Zn2GeSiSbP3 (P1), on the lattice of Zn2SnSiSbP3; SCAN0; theoretical energy band gap: 2.10 eV
InGa₃PSb₃ (#156), +2% uniaxial strain along [0001]; GAM; atomic volume: 30.9 Å^3/atom
AuSn2In (I4/mmm); PET-OMAD-S (machine-learned potential) (remark: doubtful: it relaxed to a cell whose proportions differ from the given one's by over 8%; without LO-TO splitting); ω_max(Γ): 130 1/cm
Mg₄TeSe₃ (#221), -2% biaxial strain in the (111) plane; PBEsol+D3(BJ)-ATM (remark: without LO-TO splitting); ω_max(Γ): 310 1/cm
CaZnGe (#216); MS1; N(E) within ~0.2 eV of E_F: 0.093 states/eV per atom
Hg4Cd3Se2Te5 (R3m); PBEsol (remark: without LO-TO splitting); ω_max(Γ): 178 1/cm
Li₂MgThTe₄ (#10); r²SCAN; theoretical density: 5.602 g/cm³; avg. NN distance r_NN: 3.015 Å; cell length a: 7.451 Å; cell parameter along the b axis: 4.396 Å; c-axis length: 7.476 Å; lattice parameter β (conventional cell): 109.1 °
In3P2Bi (I-4m2); PBEsol+D3(BJ) (remark: doubtful: it includes the strain energy of another functional's geometry); E_f: 0.01 eV/atom
Y₂Rh (#225); vdW-DF-C09 (remark: without LO-TO splitting); ω_max(Γ): 177 1/cm
La2ScZrP4 (P2/m); r²SCAN; average nearest-neighbor distance at the 6-coordinate La site: 2.958 Å
Fe₂Co₂NiPt₃ (#69); MVS; magnetic moment per atom: 1.53 Bohr magnetons per atom
ZrTiPt₂Si₂ (#115), -1.6% biaxial strain in the (100) plane; r²SCAN+D3(BJ); theoretical energy band gap: 1.12 eV
MgLaNi₂Zn₂ (#164); HSE06; atomic volume: 17.9 Å^3/atom
IrPdGe (#189); LDA; theoretical energy band gap: 0.00 eV
AgCuMgSnTe₄ (#82), +2% uniaxial strain along [001], other dimensions held; r²SCAN+D3(BJ)-ATM; strain energy: 2.250 meV atom⁻¹; σ_uniaxial (tensile > 0): 1.143 GPa
MoRh (#11); r²SCAN; N(E) within ~0.2 eV of E_F: 0.757 states/eV per atom; avg. Fermi velocity v_F: 5.248 10⁵ m/s; orientationally averaged unscreened plasma frequency: 7.061 eV; mean ρ_0 × λ over crystal directions: 6.305 10⁻¹⁶ Ω m²
B2 PdAl, +1.2% biaxial strain in the (001) plane; r²SCAN+rVV10 (remark: doubtful: the k-mesh, or the interpolation on it, may be too coarse); atomic volume: 14.2 Å^3/atom
Au₃In (#221); r²SCAN+SOC; N(E) within ~0.2 eV of E_F: 0.296 states/eV per atom; avg. Fermi velocity v_F: 12.53 10⁵ m/s
Ir₄NbV₃ (#139); HSE06; lowest optical phonon frequency at Γ (imaginary shown as negative): 68.60 1/cm
Y₂AlC (#166); PBEsol; N(E) within ~0.2 eV of E_F: 0.751 states/eV per atom; avg. Fermi velocity v_F: 2.934 10⁵ m/s; polycrystalline shear modulus in the Voigt-Reuss-Hill approximation: 35.64 GPa; isotropic Young's modulus in the Voigt–Reuss–Hill (VRH) scheme: 91.35 GPa; single-crystal elastic constant C11: 138.0 GPa; single-crystal elastic constant C12: 46.84 GPa
Sn₄Zn₂SeTe₅ (#156); PBEsol; theoretical density: 6.689 g/cm³; avg. NN distance r_NN: 2.943 Å; cell length a: 4.264 Å; c-axis length: 20.85 Å; average nearest-neighbor distance at the 6-coordinate Zn site: 2.864 Å
Y₂SbAs (#123); LDA; atomic volume: 25.6 Å^3/atom
AlIn₃N₂PAs (#8); HSE06; N(E) within ~0.4 eV of E_F: 0.070 states/eV per atom; E_mix (ref. In₄N₂PAs and Al₄N₂PAs, both Cm): -45.07 meV atom⁻¹
Ti2CoRuPt2Al2 (C222); PET-OMat-S (machine-learned potential) (remark: doubtful: it relaxed to a cell whose proportions differ from the given one's by over 8%); atomic volume: 14.3 Å^3/atom